r2SCAN+rVV10 predicts that Cu replacing Ni in Y₃Pt₂Ni (P4/mmm, No. 123) (11.1% Cu) (remark: doubtful: the k-mesh, or the interpolation on it, may be too coarse) has a mean density of states in a window of roughly ±0.4 eV centred on EF of 0.533 states/eV per atom. HSE gives Si replacing P in InGa₂AlP₄ (I-4, No. 82) (1 in 16) (remark: doubtful) a substitution energy E_sub of 2.35 eV. optPBE-vdW gives Pd substituting for Ni in Mg3NiO4 (Pm-3m) (1 in 8) (remark: doubtful: it includes the strain energy of another functional's geometry) a substitution energy E_sub of 1.66 eV. GGA-PBEsol gives a (110)-oriented CsCl-type NpAs surface (Pm-3m, No. 221) (14.6 Å film) a net spin moment of 1.97 μ_B/atom.